DFT results

We ran DD-PBE0 on HSE06 geometries on the Hf-Hf pair (Hf_{Si}–Hf_{Si}) in low quartz (SiO₂) (charge +1, spin 1/2, about C1 symmetry, nucleus: Hf with 4 O at 1.90 to 2.08 Å, part of the defect, 2.08 Å from the atom with the most spin) and found that its net spin on the atom (in its Voronoi cell) is -0.003 electrons.
We ran r2SCAN on an interstitial O₂ molecule in amorphous In-Ga-Zn oxide (In:Ga:Zn = 1:4:1) (at a site beside a void where it rests at charge 0 as a triplet O2 molecule, with O bonded to no metal, and O bonded to In at 2.50 Å, Fermi level at the conduction band minimum, against O2 gas) (remark: a learned potential made the glass; not checked against measurements, and a related check on crystals missed; without dispersion; one site in one model) and found that its formation energy (charge 0) is 1.00 eV, its formation energy (charge -1) is 0.28 eV and its formation energy (charge -2) is -0.26 eV.
We ran HSE06 on the Si-for-C substitution in the near-interface region of the SiO₂/4H-SiC(112̄0) stack (6.8 Å into the 4H-SiC from interface 1, at a site bonded to 4 Si) (remark: one site in one model; shallow levels aren't counted) and found that its stable charge with the Fermi level at the VBM of 4H-SiC is 1 e and its stable charge with the Fermi level at the CBM of 4H-SiC is 0.00 e.
When polar Pca2₁ Hf₀.₅Zr₀.₅O₂ containing Sr on 3.12% of cation sites together with compensating O-site vacancies on 1.56% of O sites ((001) film at -3% biaxial strain, one quasi-random Zr16Hf15SrO63 cell, uniform polarization reversal with oxygen crossing the cation planes, through Pbcm) is calculated with HSE06 on r2SCAN+rVV10 geometries, the calculated band gap (at the transition state) is 5.0 eV.
When chemical (antisite) disorder in Cr₃Si (space group Pm3̄n) (long-range order parameter 0.75, where 1 is ordered and 0 random, begun with parallel moments) is calculated with PBEsol, the density is 6.82 g/cm³ and the volume change from the perfect crystal with as many sites (uncertain by 0.5 points or more) is 1.1 %.
We ran r2SCAN+rVV10//rev-vdW-DF2 on CH* decomposition to C* and H* over oxygen-covered Ir(111) (9.7 O adatoms per nm²) (1.03 nm² cell) (remark: the same calculation in rev-vdW-DF2 missed its lab check on clean surfaces' barriers; the barrier may be too high, as the path starts above the reactants' lowest state; the layer rearranges into a higher form than its reference, and a lower one may exist; the search may have missed a lower arrangement of the layer) and found that its energy of the transition state less that on the clean surface, both relative to the gas is 1.63 eV.
When a shorted metal-ferroelectric-metal structure of Pca2_1 Hf₀.₅Zr₀.₅O₂(001) with Ta-terminated TaC(111) as top and bottom electrodes (8 cation planes thick, ordered alloy, rock-salt TaC strained to fit the film, abrupt single-domain model, polarization counted from cubic fluorite, polarized from bottom to top, with one O moved from the film's outermost layer into the electrode at the top interface, one per 79 Å², neutral cell) is calculated with r2SCAN+rVV10 (remark: this method missed its lab check; an electrode reconstructed; the defect may be spread over several sites), the energy to move that O into the electrode is 2.68 eV.
When the elementary step Rh(1,3-cyclohexadiene)* → Rh* + 1,3-cyclohexadiene* over Rh(100) (chd: 1,3-cyclohexadiene) is calculated with r2SCAN+rVV10//rev-vdW-DF2 (remark: this method puts whole depositions too far uphill), the reaction energy (each species adsorbed separately) is -0.12 eV.
We ran r2SCAN ΔSCF on r2SCAN+rVV10 geometries on a surface O atom (bonded to 4 La; 1.1 Å below the adsorbate-free surface's top heavy atom) beside reacted SiHCl3 (split into Cl2HSi (on La and O) and Cl (on La)) on clean h-La₂O₃(0001) surface (coverage 0.83 per nm²) (remark: its lab check passed, but had no case like this; the substrate's O line converged slowly; other products may be lower) and found that its initial-state part of the O 1s shift (relative to the substrate's own line) is -0.34 eV.
When the reaction SiH3Cl* → SiH2Cl* + H* on Si-terminated PtSi(011) (axes b < a < c) precovered with 4.4 PF3 per nm² (1.58 nm² cell) is calculated with rev-vdW-DF2 (remark: this method missed its lab check on clean surfaces' barriers; the layer has a lower arrangement that the search missed; counts from the reactant's rearranged layer; the search may have missed a lower arrangement of the layer; the clean surface was searched harder than the layer), the energy of the transition state less that on the clean surface, both relative to the gas is -0.19 eV.
We ran LAK with a full core hole on r2SCAN geometries on the mean spectrum of 8 random O atoms in amorphous In-Ga-Zn oxide (In:Ga:Zn = 1:1:2) (defect-free, quenched sample 6, 1 eV broadening, energy scale calibrated to ZnO's measured peak) (remark: not checked against measurements; a learned potential made the glass) and found that its peak cross-section of the O K-edge absorption (the only peak) is 0.94 Mb.
When the reaction NH2(surface) + HBr(g) → Br(surface) + NH3(g) on GaN(0001), with NH2 on three in four of the top Ga atoms and NH3 on the rest, after replacing 8.6 NH2 per nm² by Br (1.05 nm² cell) is calculated with RPBE//r2SCAN+rVV10 (remark: not checked against measurements; a rebuilt layer, which a real surface needn't reach; the polar slab has an unscreened field), the mean reaction energy (from zero up to this coverage) is -0.63 eV.
When the Sn-Mg pair (Sn_{Hf}–Mg_{Hf}) in m-HfO₂ (in its lowest form at each charge) is calculated with r2SCAN (remark: not checked against measurements), the relaxation volume (charge 0) is 0.1 Å³, the slope of the formation energy with tensile biaxial strain in the (001) plane (charge 0) is 28 meV/% and the slope of the formation energy with tensile strain under uniaxial stress along [100] (charge 0) is -23 meV/%.
We ran r2SCAN on antipolar orthorhombic (Pbca) ZrO2 with Ca on 6.25% of the cation sites and compensating vacancies on 3.12% of the O sites (clamped to the polar phase's (111) plane at +2% biaxial strain, in its own lowest orientation, one quasi-random Zr30Ca2O62 cell) (remark: not checked against measurements) and found that its energy relative to the monoclinic film is -20.8 meV per formula unit.
When B on Mg's site next to Na on Mg's site in MgO (space group Fm-3m) (charge -1, spin 1/2, about Cs symmetry, nucleus: O with 1 B at 1.57 Å and 5 Mg at 2.08 to 2.32 Å, 1.57 Å from the atom with the most spin) is calculated with r2SCAN on HSE06 geometries, the quadrupole coupling eQVzz/h of ¹⁷O is -4.20 MHz and the net spin on the atom (in its Voronoi cell) is 0.041 electrons.
When an O atom (bonded to 2 In and 2 Zn; 3.54 Å from the defect) at an O vacancy with one H 2.0 Å away (charge -1; as H on metal; the missing O was bonded to 1 In and 3 Zn; the metals nearest to the vacant site are In at 1.6 Å, Zn at 1.9 Å, Zn at 2.1 Å, Zn at 2.6 Å and Zn at 3.3 Å) in indium zinc oxide (amorphous, 1 In per 1 Zn) is calculated with r2SCAN (remark: such values missed their lab check; a learned potential made the glass; it may ionize in a larger cell; metals trap two of the electrons, and in HSE06 such forms are almost never as stable as charge +1; the sign means little, as η is near 1), the quadrupole coupling C_Q of ¹⁷O is 1.71 MHz and the field-gradient asymmetry η is 0.93.
When the reaction Al(C2H5)2(Cp)* → Al(C2H5)2* + (Cp)* on Al/Cu-terminated θ-CuAl2(101) is calculated with rev-vdW-DF2 (remark: this method puts whole depositions too far uphill), the reaction energy (each species adsorbed separately) is -0.10 eV.
We ran r2SCAN ΔSCF on r2SCAN+rVV10 geometries on a surface Ti atom (bonded to 5 O, and to Cl of the adsorbate; 0.8 Å below the adsorbate-free surface's top heavy atom) beside reacted SiH2Cl2 (split into ClH2Si (on O and Ti) and Cl (on Ti)) on clean anatase TiO₂(101) (coverage 0.86 per nm²) (remark: its lab check passed, but had no case like this; other products may be lower; less sure for a transition metal in a compound) and found that its core-level Ti 2p3/2 binding-energy shift (relative to the substrate's own line) is -0.10 eV, its initial-state part of the Ti 2p3/2 shift (relative to the substrate's own line) is -0.28 eV and its final-state (screening) part of the Ti 2p3/2 shift (relative to the substrate's own line) is 0.18 eV.
We ran rev-vdW-DF2//r2SCAN+rVV10 on the reaction N-H* + Ni(iPr-amd)2 → N-Ni(iPr-amd)* + HiPr-amd (first ligand exchange; iPr-amd = N,N'-diisopropylacetamidinato) on β-Si₃N₄(0001) with mixed NH₂ (6.0 per nm²) and NH (6.0 per nm²) termination (1.50 nm² cell) (remark: r2SCAN+rVV10 missed its lab check on barriers; a higher saddle may lie on the way; a spin crossing wasn't calculated) and found that its activation barrier (from the adsorbed state) is 1.46 eV, its transition-state energy (relative to the separated reactants) is -0.02 eV and its reverse barrier (from the adsorbed products) is 0.11 eV.
When the reaction MoCp(CO)2(NO)* → Mo(CO)2(NO)* + (Cp)* on Mo(321) precovered with 10.8 O per nm² (1.67 nm² cell) is calculated with rev-vdW-DF2 (remark: this method missed its lab check on clean surfaces' barriers; the surface itself rearranges; the layer rearranges into a higher form than its reference, and a lower one may exist; only an estimate, as no saddle converged; the clean surface's value is doubtful), the energy of the transition state less that on the clean surface, both relative to the gas is 4.43 eV.
When the aqueous cleavage of the Si-N bond of SiF3-NHSiH3 (a cluster model of silicon nitride) by OH⁻ (no further explicit waters, etchant at 1 mol/L, associative path) is calculated with ωB97M-V/SMD//B3LYP-D4 (remark: this method missed its lab check; with so few waters the separated reactants lie too high, so the etchant seems too reactive), the electronic energy of the reactant complex relative to the separated reactants is -75.9 kJ/mol, the electronic energy of the first transition state relative to the separated reactants (Si-O forms and H transfer) is -23.3 kJ/mol, the electronic energy of the intermediate relative to the separated reactants (adduct) is -178.3 kJ/mol, the electronic energy of the second transition state relative to the separated reactants (Si-N breaks and H transfer) is -47.3 kJ/mol and the electronic energy of the product complex relative to the separated reactants is -138.9 kJ/mol.
When V_O near the SiO₂/GaN interface on the polar faces of GaN (1.2 Å into the amorphous SiO2 from interface 1, the Ga face, (0001), of GaN against SiO2, total charge 0, reaction: the O vacancy + H2 → 2 H on its cations) is calculated with r2SCAN+rVV10 (remark: one path at one site in one model; more than one step, with one saddle converged; not checked against measurements), the energy of the transition state relative to the neutral site alone and H2 in the gas is 1.39 eV.
When Zn/Mo-codoped ZrO₂ in the antipolar Pbca phase, 3.12 cation% Zn and 3.12 cation% Mo (stress-free, one quasi-random Zr30ZnMoO64 cell) is calculated with r2SCAN (remark: not checked against measurements), the shortest edge of the pseudocubic cell is 5.037 Å, the middle edge of the pseudocubic cell is 5.093 Å and the longest edge of the pseudocubic cell is 5.257 Å.
When the reaction Ga(CH3)3(g) + H* → Ga(CH3)2* + CH4(g) (exchange with a surface group; the two bonds swap partners) at a surface Ge atom next to Ge on H-saturated Si(001)-(2×1) surface (2.36 nm² cell) is calculated with RPBE//r2SCAN+rVV10 (remark: not checked against measurements), the adsorption energy before reaction (negative if bound) is 0.28 eV, the reaction energy (from the separated reactants to the separated products) is -0.82 eV, the reaction energy (from the separated reactants to the adsorbed products, before desorption) is -0.62 eV and the desorption energy of the gaseous product is -0.19 eV.
When Br-substituted ZnSe (F-43m, 3.12% Br occupancy on the Se site, 6.9×10²⁰ cm⁻³) (periodic array of neutral dopants, at the undoped r2SCAN lattice, no spin-orbit coupling) is calculated with LAK on r2SCAN geometries (remark: not checked against measurements; the sampled k-points may miss some valleys), the Fermi level above the conduction band edge (undoped host with as many electrons in jellium) is 1.074 eV.
When the reaction SiH2I2* → SiHI2* + H* on Si-terminated TaSi2(10-12) precovered with 7.9 CH3O per nm² (1.53 nm² cell) is calculated with harmonic transition-state theory on rev-vdW-DF2 (remark: this method missed its lab check on clean surfaces' barriers; the surface itself rearranges; the layer rearranges into a lower form than its reference; an adsorbed state may be short-lived; it may split as it lands; the layer has a lower arrangement that the search missed; counts from the reactant's rearranged layer; the top may be too high, as its layer is in a higher form than the reactant's; the search may have missed a lower arrangement of the layer; may include a further rebuilding of the surface), the log10 of the forward rate constant in s⁻¹ (200 °C) is -2.4, the log10 of the forward rate constant in s⁻¹ (300 °C) is 0.2 and the log10 of the forward rate constant in s⁻¹ (400 °C) is 2.0.
We ran r2SCAN on an O atom (bonded to 1 In and 2 Ga; 1.74 Å from the defect) at an O vacancy holding two H (charge +2; as one H on metal and a hydroxyl; the missing O was bonded to 3 Ga; nearest metals Ga at 1.9 Å, Ga at 2.0 Å, Ga at 2.4 Å, In at 3.3 Å and Ga at 3.3 Å) in indium gallium oxide (amorphous, 1 In per 1 Ga) (remark: such values missed their lab check; a learned potential made the glass) and found that its quadrupole coupling C_Q of ¹⁷O is -3.31 MHz and its field-gradient asymmetry η is 0.57.
When gaseous Cr(CO)4(CNMe)⁻ (doublet, anion of: tetracarbonyl(methyl isocyanide)chromium) is calculated with ωB97X-D3(BJ), the highest Hirshfeld spin population on one carbonyl ligand is 0.18 and the Hirshfeld spin population on the methyl isocyanide ligand is 0.26.
When an O atom (bonded to 2 In and 2 Zn; 3.67 Å from the defect) at an O vacancy (charge 0; the missing O was bonded to 3 In and 1 Zn; nearest metals In at 2.0 Å, In at 2.1 Å, In at 2.5 Å, Zn at 2.8 Å and In at 3.0 Å) in indium zinc oxide (amorphous, 2 In per 1 Zn) is calculated with r2SCAN (remark: such values missed their lab check; a learned potential made the glass; it may ionize in a larger cell), the quadrupole coupling C_Q of ¹⁷O is -2.27 MHz and the field-gradient asymmetry η is 0.81.
When the second transition state in the aqueous cleavage of the Si-Si bond of SiHF2-SiH3 (a cluster model of silicon) by HF2⁻ with NH4⁺ (3 further explicit waters, etchant at 1 mol/L, its parts already together, associative path; at this point: Si-F forms and H transfer) is calculated with ωB97M-V/SMD//B3LYP-D4, the Si-Si Wiberg bond order (bond to the leaving group) is 0.87, the intrinsic atomic orbital charge on the central Si is 1.38 e, the intrinsic atomic orbital charge on the leaving Si is 0.25 e and the Si-F Wiberg bond order (forming bond) is 0.18.
When grain-boundary diffusion of F in the Σ9 (114)[11̄0] symmetric tilt boundary of bcc W is calculated with PBEsol (remark: the same calculation in r2SCAN missed its lab check), the activation energy including any defect formation (along [1-10]) is 0.87 eV, the activation energy including any defect formation (along [22-1]) is 3.86 eV, the activation energy in the easiest direction minus the bulk's is -0.18 eV and the activation energy in the easiest direction minus the bulk's, plus the segregation energy is -3.44 eV.
When the reaction Si-O + HCl → Si-Cl + H-O of one molecule with one Si-O bond in amorphous SiOₓ with x = 1.5 (modelled as Si44O66) (at one 1.63 Å bond picked for a low product, with the attacked Si bonded to 4 O, and the leaving O to 2 Si at an angle of 153° to the bond, in the product) is calculated with r2SCAN+rVV10 (remark: the glass is a bond-switching model), the distance from the attacked Si to the leaving O is 2.76 Å, the distance from the attacked Si to the molecule's Cl is 2.06 Å, the distance from the molecule's Cl to the transferred H is 3.76 Å and the distance from the leaving O to the transferred H is 0.98 Å.